Computed values

pristine am-InGaZnO4 surface, Zn atom (in CH3Zn; bonded to C, and to 2 O of the surface) of reacted ZnMe2 (split into CH3Zn (on O) and CH3 (on In)), adsorbed at a surface density of 0.86 × 10¹⁴ per cm²; r2SCAN+rVV10 (remark: one small patch, and a learned potential made the glass; other products may be lower); internuclear distance of the zinc-carbon bond: 1.93 Å; shortest Zn–O bond length to the surface: 1.95 Å; distance from Zn to the farthest surface O atom bonded to it: 2.06 Å; z coordinate relative to the highest non-hydrogen atom of the slab without adsorbate: -0.4 Å
an extra Zr atom in amorphous Ru50Ta50, relaxed from the largest voids, mean over sites; DFT-r2SCAN (remark: a learned potential made the glass); electrons lost by Zr at the lowest-barrier hop's transition state (Bader analysis): 1.26 e; atomic volume of Zr from Bader analysis, saddle point of the easiest hop: 14.0 Å^3; magnetic moment of Zr at the easiest hop's saddle: 0.0 Bohr magnetons; nearest-neighbor distance of Zr at the saddle point of the lowest-barrier hop: 2.55 Å